We ran HSE06@PBE on orthorhombic Na2GeO3 in Cmc21, #36 and found that its calculated Eg is 4.85 eV.
When trigonal Cd2Bi2Te5 in P-3m1, #164 is calculated with LDA (remark: doubtful), the electronic DOS in a window of about ±0.2 eV centered on the Fermi energy is 0.092 states/eV per atom.
When orthorhombic Mg2Zn2S3Se in Amm2, #38 (+2% biaxial strain in the (100) plane) is calculated with PBE, the atomic volume is 23.0 A^3/atom.
When trigonal Ga3Al3P5As in P3m1, #156 is calculated with MACE-MPA-0 (machine-learned potential), the GH is 42.17 GPa, the E_Hill is 108.7 GPa, the elastic tensor component C11 is 142.8 GPa, the elastic tensor component C12 is 62.55 GPa, the elastic tensor component C13 is 45.63 GPa and the elastic tensor component C33 is 180.6 GPa.
When tetragonal LaGdV2O6 in P4/mmm, #123 is calculated with HSE03 (remark: not the ground state), the calculated Eg is 0.00 eV.
When a nanosheet of CoCl2 is calculated with RPBE, the lowest ω_opt(Γ) (< 0 if imaginary) is 139.8 cm-1.
We ran PBEsol on HgCd3S4 in Pm (at 4.5 GPa) and found that its a-axis length is 6.610 angstrom, its b-axis length is 4.055 angstrom, its c-axis length is 7.008 angstrom, its density ρ is 5.888 g/cc, its avg. NN distance rNN is 2.476 angstrom and its mean distance d_avg of the 4 nearest atoms from the Cd site is 2.475 angstrom.
When CuZn2O3 in P63mc is calculated with MACE-MPA-0 (machine-learned potential), the bulk modulus is 127 GPa.